formula & system & theory & remark & infrared intensity I$_⊥$ (per cell, field perpendicular to the surface plane) [km/mol] \\
\hline
OH-terminated amorphous SiO$_2$ (4.1 OH nm⁻²) & band of the rock of CH3 bonded to Si (mixed with the antisymmetric Si-C stretch of CH3 bonded to Si; the 2nd highest in wavenumber of 3 such; 2 modes per cell) at the reacting site after the step O-H* + SiMe3(OEt) → O-SiMe3* + EtOH, slab model with a cell area of 1.5 nm² & GGA-PBEsol & not checked against measurements; one small patch, and a learned potential made the glass; the product may have lower forms & 6.5 \\
otherwise hydrogen-saturated 2×1 silicon (001) surface & band of the antisymmetric Sn-H stretch of SnH3 bonded to Ge (2 modes per cell) at the reacting site after the step SnH4(g) → SnH3* + H* (at the two atoms of one dimer (bare Ge and bare Ge)), slab model with a cell area of 2.4 nm² & rev-vdW-DF2 & not checked against measurements; the product may have lower forms & 35 \\
hydroxylated α-Al$_2$O$_3$(0001) slab bearing 15.3 bridging OH per square nanometer of surface & band of the O-H stretch of OH bonded to two Al (the lower in wavenumber of 2 such; one mode per cell) at the reacting site before the step O-H* + SiMe3Cl → O-SiMe3* + HCl, slab model with a cell area of 1.4 nm² & GGA-PBEsol & not checked against measurements & 6.8 \\
clean Ru(0001) & band of the antisymmetric deformation of CH3 bonded to N (mixed with the umbrella of CH3 bonded to N; the higher in wavenumber of 2 such; 15 modes per cell) at the reacting site after the step Hf(NMe2)4 → Hf(NMe2)3* + NMe2*, slab model with a cell area of 1.0 nm² & r²SCAN+rVV10 & not checked against measurements; the product may have lower forms & 4.8 \\